Simulation summary

1. 4H-SiC, Mg_Si-Ga_Si complex, 4H polytype, charge -1, spin 1, on the hexagonal site of Si and the quasi-cubic site of Si, about C1 symmetry, nucleus: C with 3 Si at 1.85 to 1.87 Å and 1 Mg at 2.16 Å, 3.53 Å from the atom with the most spin: HSE06 hybrid DFT (remark: the ground state is unsure) ¹³C Fermi contact term a 22.0 MHz, ¹³C anisotropic hyperfine parameter b (A∥ = a + 2b) 24.8 MHz, Voronoi spin population of the atom 0.528 electrons, site-projected net spin of s character (PAW sphere) 0.016 electrons, p-projected spin magnetization within the atom's PAW sphere 0.281 electrons
2. cubic diamond (C), Mg_C-B_C complex, charge 0, spin 1/2, about Cs symmetry, nucleus: C with 4 C at 1.53 to 1.55 Å, 2.34 Å from the atom with the most spin, mean of 2 alike: PBEsol on HSE06 geometries ¹³C Fermi contact term a 21.6 MHz, ¹³C anisotropic hyperfine parameter b (A∥ = a + 2b) 4.40 MHz, Voronoi spin population of the atom 0.033 electrons